When distrontium nitride (R-3m) (non-spin-polarized) is calculated with r²SCAN, the volume is 29.8 Å³/atom.

We ran r²SCAN on Tb2Mg (I4/mmm) and found that its bulk modulus is 38 GPa.